DFT results

With r2SCAN on r2SCAN+rVV10 geometries, we obtain for a free-standing (101) film of 6 cation layers cut from anatase (I41/amd) TiO2 (2×1 cell, bare, doped with 2 Sm for Ti and 1 O vacancy per 39 Å² cell, dopants in the middle layers) (remark: not checked against measurements) a solution energy (taking up bixbyite Sm2O3 and giving off rutile TiO2) of 0.880 eV per Sm and a doping-induced change in vacuum-level offset (absolute value) of 0.33 eV.
With r2SCAN+rVV10, we obtain for a free-standing (001) film of 6 cation layers cut from monoclinic (P21/c) HfO2 (2×1 cell, bare, doped with 2 Sm for Hf and 1 O vacancy per 53 Å² cell, dopants in the second cation layer) (remark: not checked against measurements; includes a move of the O vacancy to the surface) a solution energy of samarium for host + bixbyite Sm2O3 → Sm-doped host + monoclinic HfO2 of 0.472 eV per Sm and a vacuum-level offset of the doped film minus that of the undoped film (dopant-side face relative to the opposite face) of -1.12 eV.
With r2SCAN+rVV10, we obtain for an unsupported 6-cation-layer ZrO2 (001) slab cleaved from the monoclinic P21/c phase (2×1 surface cell, unpassivated surfaces, 2 Sm_Zr and 1 V_O per 54 Å² supercell, dopants in the central layers of the slab) (remark: not checked against measurements; the doped film is only metastable; includes a rearrangement of a face) a solution energy of samarium for host + bixbyite Sm2O3 → Sm-doped host + monoclinic ZrO2 of 0.276 eV per Sm and a doping-induced change in vacuum-level offset (absolute value) of 0.58 eV.